Simulation summary

[DFT-PBEsol] Rh6B2Sn3Bi2 (P-62m, hexagonal), V_Bi (q = 0), 26-atom simulation cell, with respect to the elemental phases: ΔEf = 2.14 eV
[r²SCAN+SOC] Ta3W (R-3m, rhombohedral), V_W (q = 0), W-rich limit, 32-atom supercell (remark: doubtful: it includes the strain energy of another functional's geometry): ΔEf = 4.01 eV
[DFT-r2SCAN] ScInN2 (Pmmm, orthorhombic), V_N (q = 0) (next to 6 Sc), 24-atom simulation cell, with respect to the elemental phases: ΔEf = 4.81 eV
[TM] NbAuAl (I4mm, tetragonal), V_Nb (q = 0), 27-atom simulation cell, with respect to the elemental phases (remark: doubtful: it includes the strain energy of another functional's geometry): ΔEf = 2.00 eV
[MACE-MPA-0+D3(BJ) (machine-learned potential)] Ga3AlN4 (I-42m, tetragonal), V_Ga (q = 0) (site 2 of 2), 32-atom simulation cell, with respect to the elemental phases: ΔEf = 7.39 eV
[r²SCAN+SOC] Ba2Mg4In3Ga (P-4m2), neutral Mg vacancy (site 2 of 3), 30-atom cell, from the pure elements (remark: doubtful: it includes the strain energy of another functional's geometry): ΔEf = 1.45 eV
[DFT-HSE06] In4Ga2As3Sb3 (Pm), neutral Sb vacancy (next to 2 Ga and 2 In), 24-atom cell, from the pure elements (remark: doubtful: it includes the strain energy of another functional's geometry): ΔEf = 2.63 eV
[DFT-PBEsol] MgRh2In (P4/mmm, tetragonal), V_Mg (q = 0), 32-atom simulation cell, with respect to the elemental phases (remark: doubtful): ΔEf = 3.60 eV
[DFT-HSE06] Cd6HgS5Se2 (R3m), neutral S vacancy (site 3 of 5), 42-atom cell, from the pure elements (remark: doubtful: it includes the strain energy of another functional's geometry): ΔEf = 3.12 eV
[DFT-r2SCAN] Rb2Sn2O3 (R-3m, rhombohedral), V_O (q = 0), 28-atom simulation cell, with respect to the elemental phases: ΔEf = 4.29 eV
[PET-OMat-S (machine-learned potential)] TaNbAl2 (P4/mmm, tetragonal), V_Nb (q = 0), 32-atom simulation cell, with respect to the elemental phases: ΔEf = 1.65 eV
[PET-OMat-S (machine-learned potential)] ZrZnInAl (Pmmm, orthorhombic), V_In (q = 0), 32-atom simulation cell, with respect to the elemental phases: ΔEf = 1.19 eV
[PET-OMat-S (machine-learned potential)] CdSiAs2 (P-4m2), neutral Cd vacancy, 32-atom cell, from the pure elements: ΔEf = 0.60 eV
[DFT-PBEsol] BaCaZnS3 (Cmcm, orthorhombic), S_i (q = 0), 36-atom simulation cell, with respect to the elemental phases: ΔEf = 1.26 eV
[DFT-HSE06] Y3Te2S2 (P-1), neutral Y vacancy (next to 3 S and 3 Te), 35-atom cell, from the pure elements (remark: doubtful: it includes the strain energy of another functional's geometry): ΔEf = 2.83 eV
[HSE06+D3(BJ)] Hf4ZrSe10 (C2/m, monoclinic), V_Hf (q = 0) (site 2 of 2), 45-atom simulation cell, with respect to the elemental phases (remark: doubtful: it includes the strain energy of another functional's geometry): ΔEf = 8.20 eV